First-principles data

cubic GaRuFe₂ [#216]; r²SCAN; spectral reflectance R(λ) at 450 nm: 53 %; spectral reflectance R(λ) at 550 nm: 61 %; spectral reflectance R(λ) at 633 nm: 59 %; spectral reflectance R(λ) at 650 nm: 58 %
tetragonal Ga₄AuPd [#123]; r²SCAN; spectral reflectance R(λ) at 450 nm: 65 %; spectral reflectance R(λ) at 550 nm: 56 %; spectral reflectance R(λ) at 633 nm: 66 %; spectral reflectance R(λ) at 650 nm: 69 %
cubic Pd₃EuS₄ [#223]; r²SCAN; spectral reflectance R(λ) at 450 nm: 40 %; spectral reflectance R(λ) at 550 nm: 41 %; spectral reflectance R(λ) at 633 nm: 44 %; spectral reflectance R(λ) at 650 nm: 44 %
cubic PtCoTiMg [#216]; r²SCAN; spectral reflectance R(λ) at 450 nm: 57 %; spectral reflectance R(λ) at 550 nm: 58 %; spectral reflectance R(λ) at 633 nm: 54 %; spectral reflectance R(λ) at 650 nm: 54 %
Y5SiTe5 [C2/m]; r2SCAN+rVV10; spectral reflectance R(λ) at 450 nm: 33 %; spectral reflectance R(λ) at 550 nm: 29 %; spectral reflectance R(λ) at 633 nm: 28 %; spectral reflectance R(λ) at 650 nm: 28 %
rhombohedral Ti₂GeC [#166]; r²SCAN; spectral reflectance R(λ) at 450 nm: 52 %; spectral reflectance R(λ) at 550 nm: 50 %; spectral reflectance R(λ) at 633 nm: 48 %; spectral reflectance R(λ) at 650 nm: 48 %
cubic Pb₃Yb [#221]; r²SCAN; spectral reflectance R(λ) at 450 nm: 78 %; spectral reflectance R(λ) at 550 nm: 80 %; spectral reflectance R(λ) at 633 nm: 83 %; spectral reflectance R(λ) at 650 nm: 83 %
tetragonal Mn₃Cr₂Ti [#123]; r²SCAN; spectral reflectance R(λ) at 450 nm: 41 %; spectral reflectance R(λ) at 550 nm: 40 %; spectral reflectance R(λ) at 633 nm: 42 %; spectral reflectance R(λ) at 650 nm: 42 %
cubic CrMo₂Ti [#216]; r²SCAN; spectral reflectance R(λ) at 450 nm: 57 %; spectral reflectance R(λ) at 550 nm: 60 %; spectral reflectance R(λ) at 633 nm: 60 %; spectral reflectance R(λ) at 650 nm: 61 %
tetragonal PtPdBaSb₂ [#139]; r2SCAN+rVV10; spectral reflectance R(λ) at 450 nm: 43 %; spectral reflectance R(λ) at 550 nm: 47 %; spectral reflectance R(λ) at 633 nm: 44 %; spectral reflectance R(λ) at 650 nm: 44 %
orthorhombic In₅AgSr₆ [#65]; r²SCAN; spectral reflectance R(λ) at 450 nm: 58 %; spectral reflectance R(λ) at 550 nm: 59 %; spectral reflectance R(λ) at 633 nm: 60 %; spectral reflectance R(λ) at 650 nm: 60 %
cubic CoEuNaH₆ [#216]; r²SCAN; spectral reflectance R(λ) at 450 nm: 14 %; spectral reflectance R(λ) at 550 nm: 10 %; spectral reflectance R(λ) at 633 nm: 9 %; spectral reflectance R(λ) at 650 nm: 9 %
tetragonal Pt₃MgSr₂Sb₄ [#115]; r²SCAN; spectral reflectance R(λ) at 450 nm: 36 %; spectral reflectance R(λ) at 550 nm: 36 %; spectral reflectance R(λ) at 633 nm: 37 %; spectral reflectance R(λ) at 650 nm: 38 %
tetragonal Al₂InAu₇ [#139]; r²SCAN; spectral reflectance R(λ) at 450 nm: 74 %; spectral reflectance R(λ) at 550 nm: 75 %; spectral reflectance R(λ) at 633 nm: 81 %; spectral reflectance R(λ) at 650 nm: 82 %
orthorhombic GaAu₃Si [#63]; r²SCAN; spectral reflectance R(λ) at 450 nm: 49 %; spectral reflectance R(λ) at 550 nm: 48 %; spectral reflectance R(λ) at 633 nm: 52 %; spectral reflectance R(λ) at 650 nm: 53 %
NiPt [I4/mmm]; r²SCAN; spectral reflectance R(λ) at 450 nm: 66 %; spectral reflectance R(λ) at 550 nm: 69 %; spectral reflectance R(λ) at 633 nm: 74 %; spectral reflectance R(λ) at 650 nm: 74 %